According to DFT-r2SCAN, a free-standing 0.66 nm thick (100) film of CoSi [P213] (12 atomic layers, both faces Co/Si-terminated and cut 0.87 Å above the next Co/Si layer, with 5.2 F atoms/nm² adsorbed in an ordered layer on the top face) (remark: not checked against measurements; magnetic here, unlike the bulk, perhaps spuriously) has an energy of adsorption per fluorine atom from 1/2 F₂, negative when bound, neglecting zero-point vibrations of -3.87 eV. At the DFT-HSE06 level, substitutional C on the O site in o-HfO₂ [Pca2₁, orthorhombic] (charge +1, spin 1/2, on the O site with 4 Hf at a mean 2.18 Å, about C1 symmetry, nucleus: C with 1 O at 1.44 Å and 4 Hf at 2.22 to 2.51 Å, part of the defect and with the most spin) (remark: the electron may be partly the host's own) shows a carbon-13 contact hyperfine coupling of 55.1 MHz, an anisotropic ¹³C HFC A_aniso (A∥ = A_iso + 2A_aniso) of 63.2 MHz, a spin density integrated over the atom's Voronoi cell of 0.647 electrons, a local s-channel spin population (PAW-sphere projection) of 0.019 electrons and a l = 1 component of the spin population in the atom's PAW sphere of 0.339 electrons. According to LAK on r2SCAN geometries, an O atom (neighbours Ga at 1.90 Å (which has 4 O), Zn at 2.07 Å (3 O), In at 2.08 Å (6 O), In at 2.42 Å (5 O); 3.24 Å from the defect) at an O vacancy (charge +1; the missing O was bonded to 2 In, 1 Ga and 1 Zn; nearest metals In at 2.1 Å, Zn at 2.2 Å, In at 2.4 Å, Ga at 3.0 Å and Zn at 3.1 Å) in amorphous indium gallium zinc oxide with an atomic ratio of In:Ga:Zn = 1:3:2 (remark: not checked against measurements; a learned potential made the glass; this form is never the stable one in HSE06) has an oxygen-17 isotropic hyperfine coupling (HFC) of -86.0 MHz, a smallest-magnitude ¹⁷O A-tensor principal component of -77.0 MHz, an intermediate-magnitude ¹⁷O A-tensor principal component of -78.0 MHz and a largest-magnitude principal component of the oxygen-17 hyperfine interaction of -104 MHz. At the r2SCAN ΔSCF level, a Zn atom (neighbours O at 1.90, 1.92 and 1.93 Å; H at 1.79 Å; nearest metal In at 2.94 Å; 1.79 Å from the defect) at interstitial H (charge -1; as H on metal; nearest metals Zn at 1.8 Å, In at 1.9 Å, In at 2.8 Å, Ga at 2.8 Å and In at 3.1 Å) in amorphous InGaZnO4 of low density (5.24 g/cm³) (remark: not checked against measurements; a learned potential made the glass; usually not the lowest form at this charge; without the cell's charged background, about 0.2 eV higher per unit of positive charge) shows a core-electron binding energy shift ΔCEBE of Zn 2p from the Zn mean in the defect-free film of -0.32 eV. At the LAK on r2SCAN geometries level, an O atom (bonded to 4 In; to 3 In without the defect; 2.84 Å from the defect) at interstitial H (charge -1; as H on metal; nearest metals In at 1.8 Å, In at 2.0 Å, Ga at 2.4 Å, In at 2.9 Å and In at 3.5 Å) in amorphous InGaO_x (In/Ga = 3/1) (remark: such values missed their lab check; a learned potential made the glass; usually not the lowest form at this charge; includes a lasting rearrangement of the glass; the sign means little, as η is near 1) shows a nuclear quadrupole coupling constant C_Q of ¹⁷O of -1.39 MHz. At the RPBE + harmonic transition-state theory on rescaled rev-vdW-DF2 geometries and vibrations level, N diffusion away from the bulk at the Si-terminated IrSi(011) surface (axes b < a < c, 1.3 N atoms/nm², from its most stable site 2.15 to 4.3 Å deep to that up to 2.15 Å deep) (remark: not checked against measurements; a whole plane shifted sideways, so it may depend on the slab's size) shows a lg(k/s⁻¹) at 200 °C of -0.3, a lg(k/s⁻¹) at 300 °C of 2.0 and a lg(k/s⁻¹) at 400 °C of 3.7. According to r2SCAN+rVV10, a shorted capacitor of polar (Pca21) Hf0.5Zr0.5O2 (111) between Si-ended CoSi2(111) electrodes (6 cation planes thick, ordered alloy, fluorite-type CoSi2 strained to fit the film, abrupt single-domain model, polarization counted from cubic fluorite) (remark: not checked against measurements) has an out-of-plane polarisation at the film centre normalised to the bulk value of 102 %. According to r2SCAN+rVV10, a surface Zr atom (bonded to 6 O, and to B of the adsorbate; 1.5 Å below the adsorbate-free surface's top heavy atom) beside reacted B2H6 (rearranged) on hydroxylated monoclinic ZrO2(-111), with 4.5 bridging OH per nm² (coverage 0.75 per nm²) (remark: other products may be lower) has a smallest bonded Zr–O distance of 2.04 Å, a longest Zr–O bond of 2.35 Å and a Zr–B bond length to the adsorbate of 2.84 Å.